Task: estimate the r2SCAN+rVV10 result for orthorhombic BaPdSnBi (Cmcm, No. 63).
Answer: G-modulus 23.0 GPa, modulus of elasticity in tension 60.8 GPa, negative ratio of transverse to axial strain 0.32, density 8.18 g/cm3, B 56.3 GPa and A_U 0.17

Q: What does DFT-r2SCAN give for rhombohedral BaSr2Pd9 (R-3m, No. 166)?
A: The G-modulus is 34.2 GPa, the modulus of elasticity in tension is 92.1 GPa, the negative ratio of transverse to axial strain is 0.35, the density is 8.93 g/cm3, the B is 101 GPa and the A_U is 0.28.

Task: estimate the r2SCAN+rVV10 result for monoclinic AcSCl (P21/c, No. 14).
Answer: G-modulus 18.1 GPa, modulus of elasticity in tension 46.3 GPa, negative ratio of transverse to axial strain 0.28, density 5.20 g/cm3, B 33.7 GPa and A_U 0.50

Q: What does r2SCAN+U give for monoclinic BaSr2VF8 (P2/m, No. 10)?
A: The G-modulus is 29.7 GPa, the modulus of elasticity in tension is 78.1 GPa, the negative ratio of transverse to axial strain is 0.31, the density is 4.48 g/cm3, the B is 69.5 GPa and the A_U is 0.12.

Task: estimate the DFT-r2SCAN result for tetragonal Pd7SbP2 (I4/mmm, No. 139).
Answer: G-modulus 31.1 GPa, modulus of elasticity in tension 87.9 GPa, negative ratio of transverse to axial strain 0.41, density 9.85 g/cm3, B 164 GPa and A_U 4.2

Task: estimate the DFT-r2SCAN result for tetragonal Zr5FeRu4 (P4/mmm, No. 123).
Answer: G-modulus 82.4 GPa, modulus of elasticity in tension 214 GPa, negative ratio of transverse to axial strain 0.30, density 8.89 g/cm3, B 179 GPa and A_U 0.53

Q: What does DFT-r2SCAN give for NbRhP2 (Pnma)?
A: The G-modulus is 105 GPa, the modulus of elasticity in tension is 266 GPa, the negative ratio of transverse to axial strain is 0.27, the density is 7.31 g/cm3, the B is 195 GPa and the A_U is 0.32.

Task: estimate the r2SCAN+rVV10 result for monoclinic sodium hexachloroniobate (NaNbCl6) (P21/c, No. 14).
Answer: G-modulus 7.5 GPa, modulus of elasticity in tension 19.2 GPa, negative ratio of transverse to axial strain 0.28, density 2.72 g/cm3, B 14.5 GPa and A_U 0.36

Q: What does DFT-r2SCAN give for orthorhombic Mg3HgS4 (Pmn21, No. 31)?
A: The G-modulus is 19.1 GPa, the modulus of elasticity in tension is 51.8 GPa, the negative ratio of transverse to axial strain is 0.35, the density is 3.55 g/cm3, the B is 59.2 GPa and the A_U is 0.12.

Task: estimate the DFT-r2SCAN result for hexagonal Sc3NiAl3Sn2 (P-62m, No. 189).
Answer: G-modulus 53.2 GPa, modulus of elasticity in tension 133 GPa, negative ratio of transverse to axial strain 0.25, density 4.96 g/cm3, B 88.4 GPa and A_U 0.50

Task: estimate the DFT-r2SCAN result for monoclinic lithium hexatitanate (Li2Ti6O13) (C2/m, No. 12).
Answer: G-modulus 41.3 GPa, modulus of elasticity in tension 113 GPa, negative ratio of transverse to axial strain 0.37, density 3.25 g/cm3, B 138 GPa and A_U 5.4

Q: What does DFT-r2SCAN give for orthorhombic TcAl6 (Cmcm, No. 63)?
A: The G-modulus is 73.6 GPa, the modulus of elasticity in tension is 182 GPa, the negative ratio of transverse to axial strain is 0.24, the density is 3.88 g/cm3, the B is 117 GPa and the A_U is 0.17.
When it is measured, the density is 3.83 g/cm³ (X-ray).